Computed values

compound & space group & system & theory & remark & oxygen-17 hyperfine interaction tensor eigenvalue closest to zero [MHz] & ¹⁷O A-tensor eigenvalue of intermediate magnitude [MHz] & oxygen-17 hyperfine interaction tensor eigenvalue farthest from zero [MHz] & A_iso^core(¹⁷O) [MHz] \\
\hline
alpha-Al2O3 & - & C_{Al}–Zn_{Al} complex, charge +1, spin 1/2, about C1 symmetry, nucleus: O with 4 Al at 1.87 to 2.02 Å, 2.53 Å from the atom with the most spin & HSE06 hybrid DFT & - & 1.42 & 1.50 & -43.7 & 12.4 \\
monoclinic ZrO2 & P21/c & Hf on Zr's site next to interstitial O, charge +1, spin 1/2, about C1 symmetry, nucleus: O with 3 Zr at 2.07 to 2.15 Å and 1 O at 2.23 Å, 2.23 Å from the atom with the most spin & HSE06 hybrid DFT & this charge is never the stable one & -0.06 & -0.34 & -90.5 & 25.8 \\
ferroelectric orthorhombic HfO2 & - & C_{O}–V_{O} complex, charge +3, spin 1/2, on the O site with 3 Hf at a mean 2.10 Å and the O site with 4 Hf at a mean 2.18 Å, about C1 symmetry, nucleus: O with 4 Hf at 2.12 to 2.32 Å, 2.77 Å from the atom with the most spin & HSE06 hybrid DFT & the electron may be partly the host's own & -9.42 & -9.52 & -24.1 & 3.60 \\
ordered Hf0.5Zr0.5O2 & No. 7 & Al_{Hf}–W_{Hf} complex, polar orthorhombic phase, Hf and Zr in alternate (001) planes, charge -2, spin 3/2, about C1 symmetry, nucleus: O with 1 Zr at 2.11 Å, 1 W at 2.13 Å and 1 Hf at 2.14 Å, 2.13 Å from the atom with the most spin & HSE06 hybrid DFT & - & -1.14 & 1.62 & 5.18 & 1.18 \\
low quartz (O2Si) & - & Ir_{Si} defect, charge -1, spin 1, about C2 symmetry, nucleus: O with 1 Si at 1.60 Å and 1 Ir at 1.94 Å, 1.94 Å from the atom with the most spin, mean of 2 alike & HSE06 hybrid DFT & - & -0.50 & 10.2 & -18.1 & 9.51 \\